Rb2Cs2PCl (R-3m) by PET-MAD-S 1.6 (machine-learned potential) -> energy of formation -0.93 eV/atom
Au2PbCO (Amm2, no. 38) by PBE+D3(BJ) (remark: doubtful: it includes the strain energy of another functional's geometry) -> energy of formation 0.50 eV/atom